Computed values

With DFT-r2SCAN, we obtain for Y₄CuAl₁₂ (space group Im3̄m) a n(Y 4d) per atom summed over filled states of 2.6, a centre of gravity of the occupied Y 4d states with respect to the Fermi energy of -2.56 eV, a n(Cu 3d) per atom summed over filled states of 9.7, a centre of gravity of the occupied Cu 3d states with respect to the Fermi energy of -4.33 eV, a n(Al 3p) per atom summed over filled states of 2.1 and a centre of gravity of the occupied Al 3p states with respect to the Fermi energy of -3.45 eV.

Calculations on Ni2RhPdSi2 (space group P4mm) with DFT-r2SCAN yield a bulk modulus B0 of 221 GPa.

Calculations on Fr₂TlCl₃ (space group R3̄c) with r²SCAN+rVV10 yield an average QTAIM atomic volume of Fr of 42.2 Å^3, an average QTAIM atomic volume of Tl of 34.9 Å^3 and an average QTAIM atomic volume of Cl of 36.9 Å^3.

With DFT-r2SCAN, we obtain for KTlSeO₄ (space group Cmcm) an average Bader charge of K of 0.89 e, an average Bader charge of Tl of 0.82 e, an average Bader charge of Se of 2.93 e and an average Bader charge of O of -1.16 e.